Computed values

- Pt5TlP (space group P4/mmm), Tl_{Pt}^0 (11-fold site), 28-atom cell, μ_i = μ_i(pure element): GGA-PBEsol E_f 2.39 eV
- Sb4Te3 (space group R-3m), Se_{Te} (3-fold site), on 1 of 12 sublattice sites: HISS calculated electronic gap between occupied and empty levels 0.023 eV
- KScTi2O6 (001) (space group C2/c), 11.7 Å thin film: r2SCAN+D3(BJ)-ATM ionization energy 6.28 eV
- MgPtAs (110) (space group F-43m), 12.8 Å thin film: GGA-PBEsol work function Φ 4.23 eV
- Ba2CdSb2 (space group Cmc21): LDA calculated energy gap 0.36 eV
- Pb4SnSe5 (space group C2/m): HSE12 calculated energy gap 0.66 eV
- WMoVSe6 (space group Cm), freestanding sheet, number of layers: 2: r²SCAN ionization energy 5.29 eV
- Y2FeZnC (space group P4/mmm): GAM DOS within ~0.4 eV of E_F 0.540 states/eV per atom
- C15b MgYNi4, Ni_{Y}^0, 24-atom cell, μ_i = μ_i(pure element): HSE (remark: doubtful: it includes the strain energy of another functional's geometry) E_f 3.23 eV
- Sr2NiGe (space group R3m): HSEsol DOS within ~0.2 eV of E_F 0.609 states/eV per atom, Fermi velocity averaged over the Fermi surface 3.303 10⁵ m/s
- La2IrGe3 (space group P6/mmm), K substituting for La (next to 12 Ge), 1 in 8: GGA-PBEsol substitution energy E_sub 2.69 eV
- NiAgCu5 (space group R3m): r²SCAN DOS within ~0.2 eV of E_F 0.415 states/eV per atom, spin polarization near E_F -21.38 %, largest local magnetic moment (spin contribution) 0.381 μ_B
- infinite-layer SrCuO2, Re_{Sr}, on 1 of 8 sublattice sites: HSE DOS within ~0.4 eV of E_F 0.123 states/eV per atom, spin polarization near E_F -21.56 %
- MnAuCuAl (space group F-43m): PBEsol+DMFT maximum PM-phase persistent d-shell moment 3.493 μ_B, maximum instantaneous local moment of a d shell 3.632 μ_B
- W2Co3Ni3 (10-10) (space group R32), 9.7 Å thin film: WC calculated energy gap 0.00 eV
- YScAgCu (110) (space group F-43m), 4.8 Å thin film: GGA-PBEsol work function Φ 3.31 eV
- FrTl2Cl3 (space group I4/mmm): rev-vdW-DF2 calculated smallest valence-to-conduction band gap at the same k-point 3.146 eV
- LiAlO2 (space group I4_1/amd), Zn_{Al}, on 1 of 10 sublattice sites: DD-RSH-CAM calculated largest energy gap near the Fermi level 6.834 eV, total magnetic moment per cell 1 μ_B, largest local magnetic moment (spin contribution) 0.299 μ_B
- BaRh2In5 (010) (space group Immm), 15.6 Å thin film: r²SCAN DOS within ~0.2 eV of E_F 0.508 states/eV per atom
- La2ZnO4 (space group P-1), S_{O} (site 4 of 4), on 1 of 16 sublattice sites: GGA-PBEsol substitution energy E_sub 1.89 eV
- scheelite CaWO4, Mg_{W}, on 1 of 8 sublattice sites: LDA total magnetic moment per cell 3.996 μ_B, largest local magnetic moment (spin contribution) 0.658 μ_B
- TiTa2Mo (space group Immm): r²SCAN DOS within ~0.2 eV of E_F 1.051 states/eV per atom, Fermi velocity averaged over the Fermi surface 4.087 10⁵ m/s
- RuO2 (space group Pa-3), W substituting for Ru, 1 in 8: r²SCAN substitution energy E_sub -2.83 eV
- CuHgInTe3 (010) (space group Cm), 4.4 Å thin film: HISS calculated smallest valence-to-conduction band gap at the same k-point 2.150 eV